DFT results

[DFT-r2SCAN] CoAsS [Pmn2₁]: B0 = 141 GPa